First-principles data

monoclinic MnKS<sub>2</sub> (001) [C2/c, #15] (4.9 Å thin film) was studied in RPBE+U, where its total magnetic moment per atom equals 1.00 Bohr magnetons per atom.

trigonal CrTiSe<sub>2</sub> (11-20) [P-3m1, #164] (3.6 Å thin film) was studied in DFT-PBE, where its total magnetic moment per atom equals 0.97 Bohr magnetons per atom.

TiIrBr6 [C2] was studied in PBE+D3(BJ), where its total magnetic moment per atom equals 0.12 Bohr magnetons per atom.

bcc iron (111) (7.2 Å thin film) was studied in DFT-PBE, where its total magnetic moment per atom equals 2.53 Bohr magnetons per atom.

Within DFT-PBE, L12 Ni<sub>3</sub>Mn (111) [Pm-3m, #221] (6.2 Å thin film) is found to have a total magnetic moment per atom of 1.38 Bohr magnetons per atom.

trigonal Al<sub>2</sub>Ni<sub>9</sub>Ge (0001) [P-3m1, #164] (6.1 Å thin film) was studied in DFT-r2SCAN, where its total magnetic moment per atom equals 0.31 Bohr magnetons per atom.

Within rVV10, a sheet of MnFeP2Te6 [R3] (2 layers) is found to have a total magnetic moment per atom of 0.27 Bohr magnetons per atom.

ilmenite FeTiO<sub>3</sub> (10-11) (8.3 Å thin film) was studied in HSEsol, where its total magnetic moment per atom equals 0.80 Bohr magnetons per atom.